monoclinic HfO₂, C dopant on an O site, on O bonded to 3 Hf at 2.08 Å on average, magnetization 0 μB per cell at charge +4 and 1 μB per cell at charge +3, not the lowest-energy form at charge +4 by DD-r²SCAN (remark: it has rearranged away from the named sites; the host also self-traps holes; such barriers missed their lab check, and real ones can be far lower) -> classical hole capture barrier at charge +3 from the configuration coordinate diagram 0.35 eV, Marcus hole-capture barrier, q = +3 0.31 eV